Computed values

scalar-relativistic MP2 gives the Ca + Xe system (two neutral atoms in free space) (lowest-lying state found, measured from the free-atom dissociation limit) (remark: not checked against measurements) an interaction energy at a separation of 0.6 Å of 1059.2 eV, an interaction energy at a separation of 0.7 Å of 639.5 eV, an interaction energy at a separation of 0.8 Å of 414.1 eV, an interaction energy at a separation of 0.9 Å of 282.2 eV, an interaction energy at a separation of 1 Å of 197.4 eV and an interaction energy at a separation of 1.1 Å of 138.6 eV.